Computed values

| compound | space group | system | functional | remark | result |
|---|---|---|---|---|---|
| SrAu2Si2 | I4/mmm | crystal structure from r2SCAN | LAK | - | average Fermi velocity 9.41 ×10⁵ m/s |
| InGaZnO4 (amorphous, quench rate = 3 K/ps) | - | In atom (bonded to 5 O at 2.07 to 2.21 Å), pristine structure from quench run 3 | r2SCAN meta-GGA | such values missed their lab check, which had only other elements; a learned potential made the glass | C_Q (e²qQ/h) of ¹¹⁵In 218 MHz; EFG asymmetry parameter η 0.38 |
| F-terminated amorphous SiO2 (4.1 F nm⁻²) | - | reaction HfCp(NMe2)3 → Hf(C5H5)(NMe2)2* + NMe2* (opening one of the surface's Si-O bonds; HfCp(NMe2)3 = (cyclopentadienyl)tris(dimethylamido)hafnium), 1.45 nm² supercell, gas pressure 10 Pa | transition-state theory on ωB97M-V//r²SCAN+rVV10 | r2SCAN+rVV10 missed its lab check on sticking probabilities; one patch of a glass that a learned potential made; the product can fall back, so it assumes a further step that takes 1 s; the slab has a lower form; with estimated vibrations | log₁₀ of the net reaction rate per surface site (s⁻¹) at 150 °C, side reactions ignored 1.0; log₁₀ of the net reaction rate per surface site (s⁻¹) at 250 °C, side reactions ignored -2.7; log₁₀ of the net reaction rate per surface site (s⁻¹) at 350 °C, side reactions ignored -5.1; log₁₀ of the net reaction rate per surface site (s⁻¹) at 450 °C, side reactions ignored -6.9 |
| amorphous 3:2:1 indium-gallium-zinc oxide | - | O vacancy holding one H (charge -1; with two electrons trapped on metals) | r2SCAN meta-GGA | not checked against measurements; a learned potential made the glass; without the cell's charged background, about 0.2 eV higher per unit of positive charge; with the core hole its sign may differ; most sites may ionize in a larger cell; some sites include a lasting rearrangement of the glass; most sites are probably less stable than at charge +1 | ΔBE(O 1s) (initial state, with defect minus without for the same atoms, mean over O at r ≤ 4 Å from the defect, 6-site average) -0.08 eV; initial-state ΔE_B(O 1s) (mean for the defect's O neighbors within 4 Å, referenced to the same atoms in the defect-free cell, lowest of 6 sites) -0.18 eV; initial-state ΔE_B(O 1s) (mean for the defect's O neighbors within 4 Å, referenced to the same atoms in the defect-free cell, highest of 6 sites) 0.09 eV |
| gaseous HfI⁺ | - | singlet, cation of: hafnium monoiodide | ωB97X-D3(BJ) | - | d(Hf–I) 2.523 Å |
| layered hexagonal phase of AlN with germanium on 12.5% of the cation sites and a compensating cation-vacancy concentration of 4.17% of those sites, constrained to stay flat | - | 0 GPa, Al40Ge6N48 quasirandom supercell, single configuration | DFT (PBEsol) | not checked against measurements | total energy difference with respect to the wurtzite phase 192.2 meV per formula unit |
| amorphous 4:2:3 indium-gallium-zinc oxide | - | O atom (bonded to 1 In, 1 Ga and 1 Zn; 3.22 Å from the defect) at an O vacancy holding one H (charge -1; as H on metal; the missing O was bonded to 1 In, 1 Ga and 1 Zn; nearest metals Ga at 1.4 Å, In at 1.8 Å, Zn at 2.2 Å, In at 3.2 Å and Zn at 3.3 Å) | HSE06 on r²SCAN geometries | such values missed their lab check; a learned potential made the glass; it may ionize in a larger cell; metals trap two of the electrons, and in HSE06 such forms are almost never as stable as charge +1 | ¹⁷O quadrupolar coupling constant C_Q 3.51 MHz |
| Ru (0001), bare | - | reaction Ru(chd)(CO)3 → Ru(chd)(CO)3* (between the inhibitors; Ru(chd)(CO)3 = tricarbonyl(1,3-cyclohexadiene)ruthenium) at a full inhibitor layer of (dimethylamino)trimethylsilane (bound by SiMe3(NMe2) → SiC5H14N* + ½ H2; 1.9 per nm²), A = 1.57 nm² per cell | rev-vdW-DF2//r²SCAN+rVV10 | not checked against measurements; the inhibitors move aside, over an unknown barrier; the top may be a constrained point on the way into the layer | transition-state energy relative to the separated reactants -0.22 eV; transition-state energy relative to the adsorbed state 0.14 eV |
| gas-phase dissociative electron attachment e⁻ + GeHMeCl → GeMeCl⁻ + H | - | - | PBE0-D3(BJ)//ωB97X-D3(BJ) | not checked against measurements | thermochemical onset at 0 K 0.80 eV |
| amorphous WO3 with 4.1 OH per nm² (a model of tungsten's native oxide) | - | reaction [C2H3O2]* + MoO2Cl2 → Cl* + [C2H3O2]MoO2Cl at a full inhibitor layer of acetic acid (bound by AcOH + OH* → C2H3O2* + H2O; 3.4 per nm²), less one molecule per cell,, 1.46 nm² cell, gas at 10 Pa | transition-state theory on r²SCAN+rVV10 | not checked against measurements; from a constrained structure, not a true saddle; one patch of a glass that a learned potential made; with estimated vibrations | log10 of the prefactor of the reaction from the adsorbed state in s⁻¹ at 400 °C 13.2; log10 of the rate constant from the adsorbed state in s⁻¹ at 400 °C -2.3 |
| dititanium nitride | P4_2/mnm | vacancy-mediated tin diffusion, replacing titanium, with a titanium-site vacancy as its partner | optB86b-vdW on r²SCAN geometries | not checked against measurements; activation energies built on it missed their lab check | migration energy along [001] 2.55 eV; E_m (3D), upper bound 3.01 eV; energy of the highest solute–vacancy exchange transition state above the lowest-energy solute–vacancy pair 2.36 eV |
| elemental silicon | - | V_Si-Sb_Si, charge 0, spin 1/2, about Cs symmetry, nucleus: Si with 3 Si at 2.36 to 2.50 Å, 3.67 Å from the atom with the most spin, mean of 2 alike | HSE06 hybrid DFT | the ground state is unsure; the isotropic part lacks core polarization | smallest-magnitude principal value of the ²⁹Si hyperfine tensor -11.5 MHz; middle principal silicon-29 HFC value by magnitude -12.7 MHz; ²⁹Si principal hyperfine coupling constant of largest magnitude -15.7 MHz |
| cyclo[CH(O)CHCHCHCHCH]* → cyclo[CCH(O)CHCHCHCH]* + H* on Mo(111) | - | - | harmonic transition-state theory on r²SCAN+rVV10//rev-vdW-DF2 | the same calculation in rev-vdW-DF2 missed its lab check on barriers | log10 of the forward rate constant in s⁻¹ at 200 °C 6.7; log10 of the forward rate constant in s⁻¹ at 300 °C 7.9; log10 of the forward rate constant in s⁻¹ at 400 °C 8.7; log10 of the reverse rate constant in s⁻¹ at 300 °C, per site at unit coverages 4.0 |
| gaseous BCl3(NMe3) | - | name: trichloro(trimethylamine)boron | binary-encounter-Bethe (BEB) theory on Hartree-Fock orbitals with an ωB97M-V threshold | not checked against measurements | maximum total electron-impact ionization cross section 20.9 Å²; incident electron energy at maximum ionization cross section 74 eV |
| gas-phase dissociation ZrMe(OMe) → Zr(OMe) + CH3 | - | - | CCSD(T)//ωB97X-D3(BJ) | not checked against measurements; a ground state's spin is unsure | BDE(0 K) 2.61 eV |
| bare NiAl(110) | - | surface Ni atom (bonded to 6 Al and 4 Ni, and to C of the adsorbate; 0.1 Å below the adsorbate-free surface's top heavy atom; one of 2 alike) beside reacted GaMe3 (split into C2H6Ga (on Ni) and CH3 (on Al and Ni)), coverage 1.08 per nm² | RPBE ΔSCF on r²SCAN+rVV10 geometries | its lab check passed, but had no case like this; other products may be lower | nickel 2p3/2 electron binding energy below the Fermi level after calibration against a single experimental peak 852.59 eV; binding energy offset of the nickel 2p3/2 photoemission peak from the substrate's own peak -0.28 eV |